First-principles data

PBEsol+D3(BJ) run on AlNa₃GeSe [Ima2], (010) face, 13.8-Å-thick slab finished: ionization potential = 2.17 eV
PBE run on Sr₂SnBiP₂ (strontium tin bismuth phosphide) [P4mm], (110) face, 9.4-Å-thick slab finished: surface energy σ = 0.36 J/m2